Calculated properties

Task: estimate the HSE06 on r2SCAN geometries result for the O atom (of those within 4 Å) whose 1s level changes most at interstitial H (charge -1) in amorphous InGaZnO4 of low density (5.53 g/cm³) (remark: such values missed their lab check; a learned potential made the glass; some sites include a lasting rearrangement of the glass; most sites probably have a lower form).
Answer: size of the quadrupole coupling C_Q of ¹⁷O (mean over the 4 sites where it's bonded to 2 In, 1 Ga and 1 Zn) 2.95 MHz